Calculated properties

[PBE+D3] monoclinic silver antimony sulfide (C2/c, #15): calculated smallest direct gap = 1.499 eV [lab value: band gap 1.7 eV (miargyrite)]
[B3LYP] cubic PtSiTi (F4̄3m, #216), +0.5% uniaxial strain along [001]: calculated smallest direct gap = 2.981 eV
[PBE+D3(BJ)] trigonal indium(III) sulfide (P3̄m1, #164): calculated smallest direct gap = 1.104 eV [lab value: In2S3 (β, I41/amd): smallest direct gap 2.0 eV (300 K, optical)]
[PBE] SSeTi, nanosheet, on the lattice of SnSSe: calculated smallest direct gap = 0.645 eV